compound; space group; case; method; remark; highest phonon wavenumber at q = 0 (without LO–TO splitting) [1/cm]
Hg3ZnSe2Te2; Amm2; -; DFT-PBEsol; without LO-TO splitting; 171
TiRuAl4; Cmmm; -; DFT-PBEsol; without LO-TO splitting; 418
BaAu2O4; I41/a; +1.2% uniaxial strain along [001]; r2SCAN+D3(BJ)-ATM; without LO-TO splitting; 618
VRhSb; F-43m; at 7.5 GPa; DFT-r2SCAN; without LO-TO splitting; 237
In3BN2P2; P-4m2; -; rev-vdW-DF2; without LO-TO splitting; 625
AuGaSSe; P6_3mc; -; r2SCAN+D3(BJ); without LO-TO splitting; 310
Cd3ZnTe3S; Pmm2; +2% uniaxial strain along [001]; DFT-r2SCAN; without LO-TO splitting; 252
Al2PSb; Pmc2_1; at 4 GPa; DFT-PBEsol; without LO-TO splitting; 454
Cs2CdSnCl6; Fm-3m; -; BEEF-vdW; without LO-TO splitting; 245
Ta6O; C2/m; -1.2% biaxial strain in the (001) plane; SevenNet-0 (machine-learned potential); without LO-TO splitting; 334
Li3OI; Pm-3m; -; DFT-PBEsol; without LO-TO splitting; 379
Ga4B2As3Sb3; P3m1; +1% biaxial strain in the (0001) plane; MACE-MPA-0 (machine-learned potential); without LO-TO splitting; 445